With DFT (r2SCAN), we obtain for Ta3 W2 (space group I4/mmm, #139) (face: (1 1 0)) a surface energy of the lowest termination of (110) of 2.64 J/m² and a work function of the lowest termination of (110) of 4.91 eV.
With DFT (r2SCAN), we obtain for Hf2Ta2Rh (space group I4/mmm) (face: (1 1 0)) a surface energy of the lowest termination of (110) of 2.14 J/m² and a work function of the lowest termination of (110) of 4.18 eV.
Calculations on Ag1 Mg2 Sc1 (space group Fm-3m, #225) (face: (1 1 0)) with DFT (r2SCAN) yield a surface energy of the lowest termination of (110) of 0.83 J/m² and a work function of the lowest termination of (110) of 3.70 eV.